r2SCAN run on a-In–Ga–Zn–O with cation ratio In:Ga:Zn = 1:3:2, 12 In atoms, defect-free, quenched sample 8 (remark: not checked against measurements; a learned potential made the glass) finished: mean In 1s core-level binding-energy shift in the initial-state approximation for the 4 sites bonded to 5 O, with respect to the mean of all In sites = -0.10 eV, mean In 1s core-level binding-energy shift in the initial-state approximation for the 8 sites bonded to 6 O, with respect to the mean of all In sites = 0.05 eV
r2SCAN run on a-In–Ga–Zn–O with cation ratio In:Ga:Zn = 2:1:3, 24 In atoms, defect-free, quenched sample 3 (remark: not checked against measurements; a learned potential made the glass) finished: mean In 1s core-level binding-energy shift in the initial-state approximation for the 8 sites bonded to 5 O, with respect to the mean of all In sites = 0.08 eV, mean In 1s core-level binding-energy shift in the initial-state approximation for the 14 sites bonded to 6 O, with respect to the mean of all In sites = -0.07 eV
r2SCAN run on non-crystalline In-Ga oxide of metal composition In:Ga = 1:1, 36 In atoms, defect-free, quenched sample 7 (remark: not checked against measurements; a learned potential made the glass) finished: mean In 1s core-level binding-energy shift in the initial-state approximation for the 16 sites bonded to 5 O, with respect to the mean of all In sites = 0.08 eV, mean In 1s core-level binding-energy shift in the initial-state approximation for the 19 sites bonded to 6 O, with respect to the mean of all In sites = -0.11 eV